Compound	System	Theory	Lowest zone-center optical phonon frequency (negative if imaginary) [cm-1]
rocksalt indium monoselenide	+0.75% (001) biaxial strain	PBEsol	90.91